Computed values

Crystal	Symmetry	Case	lab value	Functional	Result
ScAl3N4	Pm	-	-	PBEsol	a 5.031 angstrom; lattice constant b 3.206 angstrom; unit cell dimension c 5.614 angstrom; cell angle beta (conventional cell) 90.30 deg
Al₅Ni₂	#139	Zn replacing Al (ZnAl) (4-fold site), doped with 10% zinc	-	PBEsol	a 2.803 angstrom; unit cell dimension c 24.25 angstrom; mean dopant–neighbour distance over the 4 closest atoms 2.533 angstrom; ΔV_atom/V_atom -0.693 %
GaTlSSe	#187	-	-	rVV10	a 3.931 angstrom; unit cell dimension c 16.34 angstrom
Mo₄ZrHf	#216	Ta replacing Zr (TaZr), substituted fraction x = 1/4	-	PBEsol	a 7.492 angstrom; mean dopant–neighbour distance over the 16 closest atoms 3.125 angstrom; ΔV_atom/V_atom -0.778 %
NbP	#109	-	a = 3.334, c = 11.378 Å (β, NbAs type), density 6.5 g/cm³ (tetragonal, 298 K)	PBE	a 3.342 angstrom; unit cell dimension c 11.45 angstrom; mass density 6.438 g/cc; mean nearest-neighbor separation 2.542 angstrom; minimum atomic pair distance r_min 2.542 angstrom
β-Ge₃N₄	#176	Sb replacing Ge (SbGe), substituted fraction x = 1/12	-	PBEsol	a 8.106 angstrom; unit cell dimension c 3.130 angstrom; ΔV_atom/V_atom 2.792 %
NiFeAs₄	#166	-	-	PBEsol	a 4.089 angstrom; unit cell dimension c 19.41 angstrom
MoNbS₂Se₂	#187	P replacing S (PS), substituted fraction x = 1/8	-	r2SCAN+D3(BJ)	a 3.325 angstrom; unit cell dimension c 12.45 angstrom; mean dopant–neighbour distance over the 3 closest atoms 2.446 angstrom; ΔV_atom/V_atom -0.054 %
ReVSi₄	#12	-	-	PBE	a 8.349 angstrom; lattice constant b 3.165 angstrom; unit cell dimension c 6.367 angstrom; mass density 7.458 g/cc; mean nearest-neighbor separation 2.549 angstrom; cell angle beta (conventional cell) 112.3 deg
MoNbS₄	#187	N replacing S (NS) (next to 3 Nb), substituted fraction x = 1/16	-	PBE+D3(BJ)	a 3.209 angstrom; unit cell dimension c 11.99 angstrom; mean dopant–neighbour distance over the 3 closest atoms 2.011 angstrom; ΔV_atom/V_atom -0.783 %
zinc-blende GaN	F-43m	Eu substituting for Ga, 1 in 16	-	PBE	a 4.603 angstrom; mean dopant–neighbour distance over the 4 closest atoms 2.246 angstrom; ΔV_atom/V_atom 3.599 %
Hf₃Se₄Te₂	#164	Br replacing Te (BrTe), substituted fraction x = 1/8	-	PBE+D3(BJ)	a 3.748 angstrom; unit cell dimension c 18.82 angstrom; mean dopant–neighbour distance over the 3 closest atoms 2.753 angstrom; ΔV_atom/V_atom -0.565 %